First-principles data

With DFT-PBEsol, we obtain for As4Be2GeSn (space group I-4, tetragonal) (remark: without LO-TO splitting) a highest-frequency Γ mode without LO–TO splitting of 556 cm-1.
With DFT-PBEsol, we obtain for AlBeGaSeTe3 (space group P1, triclinic) a harmonic mean of the directional hole effective masses of 0.273 m_e, a G_H of 25.57 GPa, an isotropic Young's modulus in the Voigt–Reuss–Hill (VRH) scheme of 63.30 GPa, a highest Γ-point phonon frequency of the simulation cell of 472.6 cm-1, an alloy formation enthalpy from the P1 parent compounds BeAl2Te3Se and BeGa2Te3Se of 1.951 meV/atom and a Poisson's ratio (Hill) of 0.238.
Calculations on CdLiNaO2 (space group C2/m, monoclinic) with DFT-PBEsol (remark: doubtful) yield a total (electronic + ionic) dielectric constant of 11.6.
Calculations on Sn3SiO8 (space group P-4m2) (at 2.5 GPa) with rigid-ion Morse (force field) yield a lowest zone-center optical phonon frequency (negative if imaginary) of -202.7 cm-1.
With PET-OMat-S (machine-learned potential), we obtain for AuCu4Hf (space group F-43m, cubic) (+2% biaxial strain in the (001) plane, other dimensions held) a lowest zone-center optical phonon frequency (negative if imaginary) of 84.43 cm-1.
Calculations on full-Heusler Co2MnSn with DFT-PBEsol (remark: without LO-TO splitting) yield a highest-frequency Γ mode without LO–TO splitting of 249 cm-1.
Calculations on Pb2Pt (space group Fm-3m, cubic) with LDA+SOC yield a lowest zone-center optical phonon frequency (negative if imaginary) of 99.78 cm-1.
Calculations on Br2Cl2Cs2I2Sn (space group Fmmm, orthorhombic) with rVV10 (remark: doubtful: it includes the strain energy of another functional's geometry) yield an E_f of -1.50 eV/atom.
Calculations on Li5Zn4 (space group P-3m1, trigonal) with DFT-PBEsol yield a DOS near E_F (about ±0.2 eV) of 0.337 states/eV per atom.
With PET-MAD-S 1.6 (machine-learned potential), we obtain for GeS2SeSn2 (space group Cm, monoclinic) (remark: doubtful: it relaxed to a cell whose proportions differ from the given one's by over 8%) a θ_D from the mean sound velocity of 197.9 K.
Calculations on Al2Ni3Si (space group P4/mmm, tetragonal) with SevenNet-0 (machine-learned potential) yield an E_f of -0.58 eV/atom.
Calculations on BAlIn2N3P (space group Amm2) with AM05 (remark: doubtful: the gap is so narrow that the bands may be inverted) yield a harmonic mean of the directional hole effective masses of 0.485 m_e.